DFT results

tetragonal Zr4PtCu [No. 97], (100)-oriented surface, 6.6 Å thick film | r2SCAN+SOC | work function: 3.27 eV
cubic SrPd4In [No. 216], cobalt-on-palladium substitution, on 1 of 16 sublattice sites | DFT-HSE06 | substitution energy: 0.28 eV
orthorhombic Ga8S8TeSe3 [No. 25] | DFT-HSE06 | mean distance from Se to its 2 nearest neighbours: 2.355 Å
wolframite-type GaTaO4 [No. 13], zirconium-on-gallium substitution, x_Zr = 25% | DFT-r2SCAN | lattice constant a: 4.658 Å | lattice constant b: 5.626 Å | lattice constant c: 5.049 Å | mean distance from the doped site to its 6 nearest neighbours: 2.090 Å | change in volume per atom: 4.031 %
hexagonal LaGdCd6 [No. 187] | HISS | calculated band gap: 0.00 eV
hexagonal TaCo6Ge6 [No. 191], (10-11)-oriented surface, 3.7 Å thick film | DFT-PBEsol | surface energy: 1.72 J/m2
trigonal MgAs2O6 [No. 162], (11-20)-oriented surface, 7.2 Å thick film | DFT-PBEsol | surface energy: 1.35 J/m2
Pt2Ge [P31m] | DFT-r2SCAN | density of states within about 0.4 eV of the Fermi level: 0.229 states/eV per atom
Hf2Ni2Sn [P42/mnm], (101) surface, 9.7 Å film | HSE03 (remark: doubtful: it includes the strain energy of another functional's geometry) | surface energy: 1.77 J/m2
L12 Pt3Ag, yttrium-on-silver substitution, x_Y = 12.5% | DFT-r2SCAN | lattice constant a: 3.987 Å | mean distance from the doped site to its 12 nearest neighbours: 2.852 Å | change in volume per atom: 1.395 %
In4NP3 [P3m1], (11-20) surface, 10.0 Å film | PBEsol+D3 (remark: doubtful: it includes the strain energy of another functional's geometry) | surface energy: 0.65 J/m2
cubic PoSe3 [No. 229] | DFT-r2SCAN | volume: 26.0 Å³/atom
Pb3Sn2SeTe4 [I4/mmm] | DFT-r2SCAN (remark: doubtful: the gap is so narrow that the bands may be inverted) | hole mass (harmonic mean over directions): 0.083 m_e
Pd2Au5Ag2 [C2/m] | DFT-r2SCAN | energy of formation: -0.11 eV/atom
tetragonal VMoPt14 [No. 123], neutral platinum monovacancy (site 1 of 5), cell size N_atoms = 32 | r2SCAN+rVV10 (remark: doubtful) | net spin moment of the cell: 1.122 μB
monoclinic LaZnF5 [No. 15], neutral zinc interstitial, cell size N_atoms = 28 | DFT-HSE06 | largest shift of a host atom: 1.450 Å
Cs2LiSb [Cmcm], (010) surface, 17.5 Å film | rev-vdW-DF2 (remark: doubtful: it includes the strain energy of another functional's geometry) | surface energy: 0.44 J/m2
NbIr, thin (101)-oriented layer, approximately 9 Å thick | HISS | work function: 4.70 eV
HfMn2O3 [P-62c] | r2SCAN+rVV10 | density of states within about 0.4 eV of the Fermi level: 0.272 states/eV per atom | spin polarisation near the Fermi level: -81.65 % | largest spin moment on one atom: 4.072 μB | energy of mixing from HfO and MnO in the P-62m structure: -150.0 meV/atom
orthorhombic Fe3PtPd2 [No. 47] | DFT-PBEsol | lattice constant a: 2.676 Å | lattice constant b: 3.709 Å | lattice constant c: 8.028 Å | density: 11.99 g/cm³ | mean distance to the nearest neighbour: 2.642 Å | shortest distance between two atoms: 2.639 Å
tetragonal CaPtPdAl2 [No. 129], neutral calcium monovacancy, 40-atom cell, chemical potentials of the pure elements | DFT-HSE06 (remark: doubtful: it includes the strain energy of another functional's geometry) | defect formation energy: 3.15 eV
trigonal TaSn3S8 [No. 164], neutral tantalum on the tin site (site 1 of 2), 36-atom cell, chemical potentials of the pure elements | rVV10 | defect formation energy: -1.82 eV
monoclinic Sn3PtS5Te3 [No. 8], neutral tin monovacancy (site 3 of 3), 24-atom cell, chemical potentials of the pure elements | MACE-MPA-0 (machine-learned potential) (remark: doubtful: it includes the strain energy of another functional's geometry) | defect formation energy: 1.31 eV
MnTiF6 [Fm-3m] | MACE-MPA-0 (machine-learned potential) | shear modulus (Hill average): 26.46 GPa | Young's modulus (Hill average): 72.21 GPa | elastic constant C11: 174.8 GPa | elastic constant C12: 45.69 GPa | elastic constant C44: 13.10 GPa | Poisson's ratio (Hill average): 0.364